Simulation summary

Crystal; Symmetry; Case; Functional; Remark; Result
orthorhombic Al₂Ga₂P₃N; No. 42; -; revTPSS; doubtful: it includes the strain energy of another functional's geometry; ΔE_mix vs. P4̄m2 GaAlP₂ and P4̄m2 GaAlN₂ 96.16 meV/atom
Ge(001) surface; -; film thickness: 7.1 Å, termination: H; LDA; -; CBM depth below vacuum 3.05 eV